Calculated properties

We ran r²SCAN and HSE06 on Ba2O2RuSe2 (C2/m) and found that its max. polar LO freq. is 632 cm⁻¹.
We ran hybrid DFT (HSE06) on GdFeO3-type BiO3Rh and found that its ε_inf is 8.22, its refractive index is 2.87, its optical anisotropy Δn is 0.130, its R (below E_g) is 0.233 and its electronic polarizability volume is 10.3 Å³ per formula unit.
We ran hybrid DFT (HSE06) on K7Ta(SO4)6 (R-3) and found that its ε_inf is 2.27, its refractive index is 1.51, its optical anisotropy Δn is 0.011, its R (below E_g) is 0.041 and its electronic polarizability volume is 44.0 Å³ per formula unit.
When FeAl2 (Fddd) is calculated with DFT (r2SCAN) (remark: without LO-TO splitting), the top zone-centre optical mode is 494 cm⁻¹.